Computed values

When a 2D sheet of tantalum molybdenum selenide (TaMoSe4) is calculated with MS2, the work function is 5.57 eV.
We ran PET-OMat-S (machine-learned potential) on lithium niobium oxide (Li7NbO6) (space group R3, #146) (-1% biaxial strain in the (0001) plane) and found that its volume is 9.4 Å³ per atom.